Calculated properties

WPd₂Cd (R-3m, no. 166) | RPA@r2SCAN | formation energy from the elements -0.03 eV/atom
BaCaMg4Sb4 (Cmmm), 1 + 1 superlattice | DFT (PBEsol) | formation energy from the elements -0.65 eV/atom